{"formula": "•N=Si2 center near the Si3N4 interface with polar Al0.25Ga0.75N surfaces", "case": "2.4 Å into the amorphous Si3N4 from interface 2, the N face, (000-1), of Al0.25Ga0.75N against Si3N4, total charge 0, reaction: N• + H2 → N-H + H", "xc": "r²SCAN", "remark": "one path at one site in one model; an end point may not be fully relaxed; not checked against measurements", "energy of the initial state relative to the neutral dangling bond alone and H2 in the gas [eV]": 0.34, "energy of the transition state relative to the neutral dangling bond alone and H2 in the gas [eV]": 1.26, "reaction energy from separated reactants to separated products [eV]": 0.57}